* FeAu₂Cu in P4/mmm, tetragonal: PET-OMat-S (machine-learned potential) (remark: without LO-TO splitting) maximum zone-center phonon frequency (no LO-TO splitting) 204 cm⁻¹
* Cu₂Al₂SeS₃ in C2, monoclinic, +2% [010] uniaxial strain: r²SCAN E_strained − E_unstrained 1.530 meV/atom, uniaxial stress (tension positive) 1.301 GPa